First-principles data

Task: estimate the RPBE result for Si at the Σ13 (320)[001] symmetric tilt grain boundary in fcc Cu (one solute atom per 0.69 nm²) (remark: the same calculation in r2SCAN missed its lab check).
Answer: E_seg at the most favorable segregation site, relative to a substitutional site in bulk Cu (negative if bound) -0.31 eV